{"formula": "Ga5P3AsSb", "sg": "R3m", "xc": "PBEsol", "second-order elastic constant C44 [GPa]": 38.07, "Poisson's ratio (Voigt–Reuss–Hill average)": 0.257, "Vickers hardness predicted by an empirical model [GPa]": 6.240, "polycrystalline longitudinal elastic wave velocity vl [km/s]": 5.143, "S-wave velocity of the polycrystalline material [km/s]": 2.942, "Debye temperature from elastic wave velocities [K]": 346.3}
{"formula": "ScTiZn", "sg": "P4/nmm", "xc": "PET-OMAD-S (machine-learned potential)", "second-order elastic constant C44 [GPa]": 66.90, "Poisson's ratio (Voigt–Reuss–Hill average)": 0.291, "polycrystalline longitudinal elastic wave velocity vl [km/s]": 5.220, "S-wave velocity of the polycrystalline material [km/s]": 2.835, "Debye temperature from elastic wave velocities [K]": 360.9}
{"formula": "InGaAsBi", "sg": "P3m1", "xc": "HSE12s", "second-order elastic constant C44 [GPa]": 22.34, "Poisson's ratio (Voigt–Reuss–Hill average)": 0.267, "polycrystalline longitudinal elastic wave velocity vl [km/s]": 3.683, "S-wave velocity of the polycrystalline material [km/s]": 2.075, "Debye temperature from elastic wave velocities [K]": 221.1}
{"formula": "CoIn2", "sg": "P4/mmm", "xc": "PET-OMat-S (machine-learned potential)", "second-order elastic constant C44 [GPa]": 34.13, "Poisson's ratio (Voigt–Reuss–Hill average)": 0.292, "polycrystalline longitudinal elastic wave velocity vl [km/s]": 4.245, "S-wave velocity of the polycrystalline material [km/s]": 2.302, "Debye temperature from elastic wave velocities [K]": 282.8}
{"formula": "Sc2GaAl3P6", "sg": "P31m", "xc": "PET-OMat-S+D3(BJ) (machine-learned potential)", "second-order elastic constant C44 [GPa]": 19.77, "highest Γ-point phonon frequency of the simulation cell [1/cm]": 403.6, "Poisson's ratio (Voigt–Reuss–Hill average)": 0.373, "polycrystalline longitudinal elastic wave velocity vl [km/s]": 6.298, "S-wave velocity of the polycrystalline material [km/s]": 2.835, "Debye temperature from elastic wave velocities [K]": 340.1}
{"formula": "Ga4PBiSb2", "sg": "R3m", "xc": "PET-MAD-S 1.6 (machine-learned potential)", "second-order elastic constant C44 [GPa]": 29.06, "Poisson's ratio (Voigt–Reuss–Hill average)": 0.244, "polycrystalline longitudinal elastic wave velocity vl [km/s]": 4.013, "S-wave velocity of the polycrystalline material [km/s]": 2.334, "Debye temperature from elastic wave velocities [K]": 255.6}
{"formula": "MgScPtAu", "sg": "F-43m", "xc": "HSE06", "second-order elastic constant C44 [GPa]": 54.61, "Poisson's ratio (Voigt–Reuss–Hill average)": 0.346, "polycrystalline longitudinal elastic wave velocity vl [km/s]": 3.946, "S-wave velocity of the polycrystalline material [km/s]": 1.915, "Debye temperature from elastic wave velocities [K]": 246.1}
{"formula": "Zr3ScAg4", "sg": "I4mm", "xc": "MACE-MPA-0 (machine-learned potential)", "second-order elastic constant C44 [GPa]": 63.34, "Poisson's ratio (Voigt–Reuss–Hill average)": 0.331, "polycrystalline longitudinal elastic wave velocity vl [km/s]": 4.349, "S-wave velocity of the polycrystalline material [km/s]": 2.187, "Debye temperature from elastic wave velocities [K]": 268.6}
{"formula": "KBrF2", "sg": "P6_3/mmc", "xc": "LDA", "second-order elastic constant C44 [GPa]": -3.71}
{"formula": "Lu2H2ClI3", "sg": "P3m1", "xc": "PET-OMat-S+D3(BJ) (machine-learned potential)", "second-order elastic constant C44 [GPa]": 7.18, "Poisson's ratio (Voigt–Reuss–Hill average)": 0.252}
{"formula": "Al6P5Sb", "sg": "P3m1", "xc": "GFN1-xTB (tight binding)", "second-order elastic constant C44 [GPa]": 17.88, "Poisson's ratio (Voigt–Reuss–Hill average)": 0.366, "Vickers hardness predicted by an empirical model [GPa]": 3.145, "polycrystalline longitudinal elastic wave velocity vl [km/s]": 5.967, "S-wave velocity of the polycrystalline material [km/s]": 2.745, "Debye temperature from elastic wave velocities [K]": 328.9}
{"formula": "Pb5SnS4Se2", "sg": "P-3m1", "xc": "SevenNet-l3i5 (machine-learned potential)", "second-order elastic constant C44 [GPa]": 35.34, "Poisson's ratio (Voigt–Reuss–Hill average)": 0.300, "polycrystalline longitudinal elastic wave velocity vl [km/s]": 3.368, "S-wave velocity of the polycrystalline material [km/s]": 1.800, "Debye temperature from elastic wave velocities [K]": 197.8}
{"formula": "Cd2InAl3O8", "sg": "R-3m", "xc": "PET-OMat-S (machine-learned potential)", "second-order elastic constant C44 [GPa]": 55.01, "Poisson's ratio (Voigt–Reuss–Hill average)": 0.310, "polycrystalline longitudinal elastic wave velocity vl [km/s]": 6.550, "S-wave velocity of the polycrystalline material [km/s]": 3.435, "Debye temperature from elastic wave velocities [K]": 504.4}
{"formula": "Cs3O4F", "sg": "I4/mmm", "xc": "SevenNet-l3i5 (machine-learned potential)", "second-order elastic constant C44 [GPa]": 5.18, "Poisson's ratio (Voigt–Reuss–Hill average)": 0.272, "polycrystalline longitudinal elastic wave velocity vl [km/s]": 2.580, "S-wave velocity of the polycrystalline material [km/s]": 1.444, "Debye temperature from elastic wave velocities [K]": 161.4}
{"formula": "CrNi5", "sg": "P-62m", "xc": "MACE-MPA-0 (machine-learned potential)", "second-order elastic constant C44 [GPa]": 72.68, "Poisson's ratio (Voigt–Reuss–Hill average)": 0.301, "polycrystalline longitudinal elastic wave velocity vl [km/s]": 6.124, "S-wave velocity of the polycrystalline material [km/s]": 3.266, "Debye temperature from elastic wave velocities [K]": 488.6}
{"formula": "Ga2Al2AsSb3", "sg": "R3m", "xc": "PET-OMat-S (machine-learned potential)", "second-order elastic constant C44 [GPa]": 25.98, "Poisson's ratio (Voigt–Reuss–Hill average)": 0.253, "Vickers hardness predicted by an empirical model [GPa]": 4.395, "polycrystalline longitudinal elastic wave velocity vl [km/s]": 4.375, "S-wave velocity of the polycrystalline material [km/s]": 2.516, "Debye temperature from elastic wave velocities [K]": 272.0}